First-principles data

Compound & Functional & Result \\
\hline
cubic SrTiO3(110) with a tetragonal MnIr(112) overlayer & r2SCAN+rVV10 & shortest distance across 1.83 Å; interface dipole 0.0661 eV \\
hexagonal CaAgP(10-10)/trigonal CaZn2P2(0001) stack & r2SCAN+rVV10 with HSE06 band edges & valence offset (film less substrate) 0.906 eV; conduction offset (film less substrate) -0.448 eV \\